| compound | space group | system | functional | remark | a_iso(⁹¹Zr) [MHz] |
|---|---|---|---|---|---|
| HfZrO4 | Pc | Sc on Hf's site next to Ti on Hf's site, polar orthorhombic phase, Hf and Zr in alternate (001) planes, charge 0, spin 1/2, about C1 symmetry, nucleus: Zr with 7 O at 2.03 to 2.26 Å, 3.16 Å from the atom with the most spin | DD-PBE0 on HSE06 geometries | hardly checked against measurements for such a metal; a lower, rearranged state exists; the isotropic part is numerically unsure by about 3 MHz; the isotropic part lacks core polarization | 1.38 |
| monoclinic ZrO2 | P21/c | Cl on O's site next to F on O's site, charge +1, spin 1/2, on the O site with 3 Zr at a mean 2.09 Å and the O site with 3 Zr at a mean 2.09 Å, about C1 symmetry, nucleus: Zr with 7 O at 2.05 to 2.28 Å, 3.18 Å from the atom with the most spin | r2SCAN on HSE06 geometries | hardly checked against measurements for such a metal; much of the isotropic part may be the PAW potential's error; the isotropic part is numerically unsure by about 3 MHz; the orbital term is left out, and may be large; the isotropic part lacks core polarization; in a test radical the isotropic part was over 25% off the all-electron value | 21.3 |